MACE-MPA-0 (machine-learned potential) run on ScPtNiSi2 (space group I4mm) finished: compression modulus = 136 GPa
MACE-MPA-0 (machine-learned potential) run on InAlSe3 (space group R32) finished: compression modulus = 61 GPa